Crystal  Symmetry  Case  Method  Remark  Surface energy per unit area [J/m2]
Rb3O (10-10) surface  P63/mcm  -  r2SCAN+rVV10  -  0.09
Cd2SnSiAs4  I-4  (211) surface  r2SCAN+rVV10  -  0.79
CsPdH3 (110) surface  Immm  -  r2SCAN+rVV10  -  0.21
cubic Laves phase LuCo2 (311) surface  Fd-3m  -  r2SCAN  -  1.84
Zr8Tc (20-1) surface  C2/m  -  r2SCAN  -  1.68
LaYIn2Bi4  Pm  (11-1) surface  r2SCAN+rVV10  -  0.72
orthorhombic bismuth ferrite (110) surface  -  -  r2SCAN+U  -  0.88
AgInTe2  I-42d  (110) surface  r2SCAN+rVV10  -  0.39
Ba3MgTe2S3 (100) surface  P21  -  r2SCAN+rVV10  -  0.31
aluminum nitride (100) surface  Fm-3m  -  r2SCAN  -  1.54
ClF  I4mm  (100) surface  r2SCAN+rVV10  perhaps lowered by a distortion  0.01
lead titanate (0001) surface  R3m  -  r2SCAN  may be polar  1.05